Relaxed structures from a DFT study of the aqueous cleavage of the Sc-O bond of Sc(OH)2(H2O)-OSc(OH)2(H2O) (a cluster model of Sc2O3) by water; 3 further explicit waters, hydrolysis

They can include metastable forms and fragments. Learned potentials proposed many of the starting structures.

The products' complex (16 H, 11 O and 2 Sc atoms, singlet), relaxed in B3LYP-D4 in a continuum of water:
29
pbc="F F F"
O 2.792 1.429 -3.077
Sc 1.26 1.067 -1.891
O 0.465 2.311 -0.533
O 0.21 -0.631 -2.147
O 2.456 0.172 -0.353
Sc -0.577 -0.864 2.071
O -1.014 0.019 3.812
O -1.195 0.96 0.935
O 1.37 -0.242 1.848
O -0.325 -2.709 2.816
O -2.842 -1.233 1.749
O -0.496 -1.808 0.036
O -0.023 2.124 -3.413
H 2.808 1.993 -3.862
H 0.063 1.873 -4.347
H -0.445 -0.721 -2.853
H 2.015 -0.013 0.595
H -1.014 -0.477 4.642
H -0.565 1.516 0.364
H 3.025 -0.583 -0.562
H -3.06 -1.949 1.131
H -2.057 0.971 0.496
H 0.179 3.218 -0.709
H -3.344 -1.429 2.556
H -0.066 -3.461 2.268
H -0.158 -2.713 -0.016
H -0.232 -1.348 -0.835
H 1.747 0.339 2.523
H -0.977 2.19 -3.244

The reactants' complex (16 H, 11 O and 2 Sc atoms, singlet), relaxed in B3LYP-D4 in a continuum of water:
29
pbc="F F F"
O 2.816 -0.144 -2.018
Sc 1.154 0.673 -1.251
O -0.182 2.04 -0.454
O -0.266 -0.129 -2.487
O 0.814 -0.778 0.236
Sc -0.938 -1.335 1.239
O -0.291 -1.109 3.117
O 1.629 2.415 -2.67
O -1.561 0.829 1.307
O -0.809 -3.322 1.123
O -3.134 -1.551 1.832
O -1.858 -1.239 -0.806
O 2.621 1.735 0.196
H 3.653 0.293 -2.225
H 2.256 2.049 1.038
H 0.014 -0.771 -3.155
H -1.44 1.258 2.167
H -0.075 -1.875 3.666
H 2.108 2.202 -3.486
H 1.619 -1.139 0.634
H -3.541 -0.801 2.294
H 0.89 2.984 -2.939
H 0.058 2.944 -0.213
H -3.367 -2.337 2.351
H -0.571 -3.872 1.881
H -1.273 -0.807 -1.528
H -2.744 -0.859 -0.898
H -1.016 1.385 0.625
H 3.436 1.26 0.426
